First-principles data

When NaNp2F9 (Pnma) is calculated with r²SCAN+U, the minimum neptunium–fluorine bond distance d_min is 2.25 Å and the minimum sodium–fluorine bond distance d_min is 2.39 Å.